DFT results

Compound	Space group	System	Theory	Remark	Result
amorphous InGaZnO4 of low density (5.53 g/cm³)	-	Zn atom (neighbours O at 2.00, 2.03, 2.07 and 2.19 Å; H at 1.78 Å; nearest metal Ga at 2.87 Å; 1.78 Å from the defect) at an O vacancy holding one H (charge 0; as H on metal; the missing O was bonded to 1 Ga and 2 Zn; nearest metals Zn at 1.6 Å, Zn at 1.8 Å, Ga at 2.2 Å, Zn at 3.3 Å and Ga at 3.3 Å)	HSE06 on r2SCAN geometries	not checked against measurements; a learned potential made the glass; the isotropic part lacks core polarization; this form is never the stable one in HSE06	contact hyperfine coupling to the Zn-67 nucleus 41.8 MHz; smallest-magnitude principal component of the zinc-67 hyperfine interaction 39.5 MHz; intermediate-magnitude ⁶⁷Zn A-tensor principal component 40.1 MHz; principal ⁶⁷Zn HFCC (largest in magnitude) 45.9 MHz
MgO (magnesia)	Fm-3m, no. 225	Ti incorporated on the Mg sublattice (Ti_Mg), charge +1, spin 1/2, about D4h symmetry, nucleus: O with 1 Ti at 2.09 Å and 5 Mg at 2.12 to 2.14 Å, 2.09 Å from the atom with the most spin, mean of 4 alike	r2SCAN on HSE06 geometries	-	electric quadrupole interaction constant eQV_zz/h of O-17 0.83 MHz; site spin magnetisation (Voronoi-cell integration) 0.030 electrons